Simulation summary

Compound	Symmetry	Theory	Energy of formation [eV per atom]
Ti2NbB2	P4/mbm	rev-vdW-DF2	-0.58